DFT results

When a fluorine-for-oxygen substitution (FO) in HZO (P-1) (at the 2i position of the ordered alloy, a site surrounded by 1 Hf, 2 Zr and 1 O atoms at 2.20 Å on average) is calculated with DD-RSH-CAM, the distance from the F atom to its nearest neighbour, Zr (charge +1) is 2.17 Å, the displacement of the F atom from the lattice site (charge +1) is 0.07 Å, the distance from the F atom to its nearest neighbour, Hf (charge 0) is 2.16 Å and the displacement of the F atom from the lattice site (charge 0) is 0.05 Å.